Simulation summary

Mn3Nb3Li4Te2O16 (Cm, No. 8), under uniaxial strain of -2.4% in the [010] direction; r2SCAN (remark: not the ground state); average volume per atom 12.2 Å³ per atom
Ga2InScO6 (R3, No. 146); HSE06; theoretical bandgap energy 4.20 eV
Ti2Pb2P3Cl3 (P-6m2, No. 187); r2SCAN; near-Fermi-level density of states (DOS, window half-width ≈ 0.2 eV) 0.326 states/eV per atom
Sn3Se4Te2 (P-3m1, No. 164), biaxially strained by -1% in the (0001) plane; PBEsol+D3(BJ) (remark: doubtful: the k-mesh, or the interpolation on it, may be too coarse); near-Fermi-level density of states (DOS, window half-width ≈ 0.2 eV) 0.285 states/eV per atom
W4S5Se3 (Pm, No. 6), Pm-type order, 25% pairs of dissimilar atoms; r2SCAN+rVV10 (remark: doubtful: it includes the strain energy of another functional's geometry); configurational energy relative to the ordered Pm structure containing 45% unlike pairs 4.493 meV per atom
TiZrBa2O6 (P4mm, No. 99); SevenNet-0 (machine-learned potential); total-energy difference E − E_P4/mmm 0.01 meV per atom
defect chalcopyrite CdIn2Te4 (I-4); SevenNet-l3i5+D3(BJ) (machine-learned potential); formation energy per atom -0.33 eV per atom
Ga5In5CoLa2 (I-4m2, No. 119), +1% biaxial strain in (100), no Poisson relaxation; PBE; theoretical bandgap energy 0.00 eV